1. As2TeO8 in P41: a photodiode's simulation (drift-diffusion, with HSE06's gap and AMSET on r²SCAN's bands) photodiode f_3dB 9.30 GHz, bandwidth-efficiency product 9.30 GHz, saturation current density J_sat 1031.1 A/cm², quantum efficiency under 266 nm illumination 100 %